Task: estimate the OFR2 result for a neutral O interstitial in GaAl7Sb8 (Cm) (32-atom cell, from the pure elements) (remark: doubtful: it includes the strain energy of another functional's geometry).
Answer: formation enthalpy -1.4 eV

Task: estimate the DFT (r2SCAN) result for the (010) surface plane of orthorhombic MgHg2Se3 (No. 44) (12.9 Å film).
Answer: ionisation energy 6.0 eV